Simulation summary

- TaHf2ScO8 [I-4, #82], +3% biaxial strain in the (001) plane: PBEsol (remark: doubtful) shortest distance from Sc to its first shell of neighbours 2.133 Å, longest distance from Sc to its first shell of neighbours 2.133 Å
- KLi2BN2 [I4/mmm]: LDA bulk modulus 67 GPa